Simulation summary

According to DD-r²SCAN, a Hf_{Si}-Zr_{Si} pair in alpha-quartz silica (most stable configuration of each charge state) (remark: the pair may not be bound; not checked against measurements) has a relaxation volume in charge state 0 of 41.5 Å³, a biaxial strain coefficient of the formation energy, (001) plane, tensile strain positive, charge state q = 0 of -183 meV/%, a minimum ∂E_form/∂ε over orientations, uniaxial tension along [100] with lateral relaxation, charge state 0 of -120 meV/% and a rate of change of the formation energy with uniaxial-stress tensile strain along [100], q = 0, highest value over orientations of -43 meV/%.
At the r2SCAN level, N on As's site next to Sn on Ga's site in zinc-blende GaAs (F-43m) (in its lowest form at each charge) (remark: the pair may not be bound) shows a V_rel (q = +1, EF = VBM) of -16.1 Å³, a relaxation volume ΔV_rel of the +1 charge state, Fermi energy at the conduction band edge of 1.6 Å³, a dE_f/dε_∥ ((001) biaxial strain, tension positive, charge state +1, EF = E_VBM) of 83 meV/%, a dE_f/dε for uniaxial stress ∥ [110] (ε > 0 in tension, q = +1, EF = E_VBM, min. over orientations) of 38 meV/% and a max. dE_f/dε over orientations (uniaxial stress ∥ [110], tensile ε > 0, q = +1, EF = E_VBM) of 44 meV/%.
According to DD-r²SCAN, a Cu_{Zn}-S_{O} pair in wurtzite zinc oxide (P6₃mc, No. 186) (most stable configuration of each charge state) (remark: not checked against measurements) has a relaxation volume in charge state 0 of 11.3 Å³, a biaxial strain coefficient of the formation energy, (001) plane, tensile strain positive, charge state q = 0 of -121 meV/%, a minimum ∂E_form/∂ε over orientations, uniaxial tension along [100] with lateral relaxation, charge state 0 of -58 meV/% and a rate of change of the formation energy with uniaxial-stress tensile strain along [100], q = 0, highest value over orientations of -20 meV/%.
According to r2SCAN, P on In's site next to Se on P's site in zinc-blende InP (F-43m) (in its lowest form at each charge) (remark: the pair may not be bound) has a V_rel (q = +2, EF = VBM) of 0.7 Å³, a relaxation volume ΔV_rel of the +2 charge state, Fermi energy at the conduction band edge of 28.1 Å³, a dE_f/dε_∥ ((001) biaxial strain, tension positive, charge state +2, EF = E_VBM) of -3 meV/%, a dE_f/dε for uniaxial stress ∥ [110] (ε > 0 in tension, q = +2, EF = E_VBM, min. over orientations) of -38 meV/% and a max. dE_f/dε over orientations (uniaxial stress ∥ [110], tensile ε > 0, q = +2, EF = E_VBM) of 36 meV/%.
According to DD-r²SCAN, an In_{Ga}-Beᵢ pair in hexagonal gallium nitride (most stable configuration of each charge state) (remark: not checked against measurements) has a V_rel (q = +2, EF = VBM) of 14.0 Å³, a relaxation volume ΔV_rel of the +2 charge state, Fermi energy at the conduction band edge of 26.0 Å³, a dE_f/dε_∥ ((001) biaxial strain, tension positive, charge state +2, EF = E_VBM) of -285 meV/%, a dE_f/dε for uniaxial stress ∥ [100] (ε > 0 in tension, q = +2, EF = E_VBM, min. over orientations) of -101 meV/% and a max. dE_f/dε over orientations (uniaxial stress ∥ [100], tensile ε > 0, q = +2, EF = E_VBM) of -85 meV/%.
At the HSE06 level, a C_{O}-Sc_{Hf} pair in HZO (Pc, No. 7) (ordered alloy, ground-state structure in each charge state) (remark: the spin is unsure; not checked against measurements) shows a V_rel (q = +1, EF = VBM) of 3.4 Å³, a relaxation volume ΔV_rel of the +1 charge state, Fermi energy at the conduction band edge of 5.1 Å³, a dE_f/dε_∥ ((001) biaxial strain, tension positive, charge state +1, EF = E_VBM) of -51 meV/% and a strain derivative of the defect formation energy under uniaxial tension along [100], charge state +1, Fermi level at the VBM of 24 meV/%.
According to r2SCAN, a Si_{Hf}-Si_{Hf} pair in monoclinic hafnium oxide (most stable configuration of each charge state) (remark: not checked against measurements) has a V_rel (q = +1, EF = VBM) of -2.1 Å³ and a relaxation volume ΔV_rel of the +1 charge state, Fermi energy at the conduction band edge of -1.2 Å³.
According to r2SCAN, the point defect Snᵢ in cubic yttrium oxide (Ia3̄, No. 206) (ground-state configuration along the migration path) (remark: an unsure charge correction; not checked against measurements) has a V_rel (q = +4, EF = VBM) of 14.8 Å³ and a relaxation volume ΔV_rel of the +4 charge state, Fermi energy at the conduction band edge of 32.2 Å³.
At the r2SCAN level, interstitial F in Ti5Si3 (P63/mcm) (most stable site, F next to 6 Ti) (remark: rough, from a coarse k-mesh) shows a V_rel of 1.1 Å³.
At the DD-r²SCAN level, a La_{Hf}-Si_{Hf} pair in zircon-type hafnium silicate (most stable configuration of each charge state) (remark: not checked against measurements) shows a V_rel (q = -1, EF = VBM) of 8.5 Å³, a relaxation volume ΔV_rel of the -1 charge state, Fermi energy at the conduction band edge of 4.6 Å³, a dE_f/dε_∥ ((001) biaxial strain, tension positive, charge state -1, EF = E_VBM) of -184 meV/%, a dE_f/dε for uniaxial stress ∥ [100] (ε > 0 in tension, q = -1, EF = E_VBM, min. over orientations) of -210 meV/% and a max. dE_f/dε over orientations (uniaxial stress ∥ [100], tensile ε > 0, q = -1, EF = E_VBM) of 35 meV/%.
At the HSE06 level, Sr on La's site in rhombohedral LaAlO3 (R-3c) (in its lowest form at each charge) (remark: rough, as the host's stress is far from linear; not checked against measurements) shows a V_rel (q = -1, EF = VBM) of 0.3 Å³, a relaxation volume ΔV_rel of the -1 charge state, Fermi energy at the conduction band edge of 1.8 Å³, a dE_f/dε_∥ ((001) biaxial strain, tension positive, charge state -1, EF = E_VBM) of 9 meV/% and a strain derivative of the defect formation energy under uniaxial tension along [100], charge state -1, Fermi level at the VBM of 2 meV/%.
According to r2SCAN, interstitial O next to a vacancy of Al in Al5W (P6322) (vacancy on the 2d Al site, in a hole beside the vacant site) (remark: probably only metastable against splitting into two defects) has a defect relaxation volume (216-site supercell) of 5.8 Å³, a separation between the defect atom and its nearest Al neighbour of 1.77 Å and a separation between the O defect and the vacancy center of 2.20 Å.